Computed values

r²SCAN+rVV10 predicts that Be-doped wurtzite ZnO with Be on 25% of cation sites ((0001) film, ε_xx = ε_yy = +2%, single SQS cell (Zn36Be12O48)) has a calculated density of 5.326 g/cm³, an effective frequency of polar phonons polarized perpendicular to c of 429 cm-1 and an effective polar phonon frequency along c of 404 cm-1.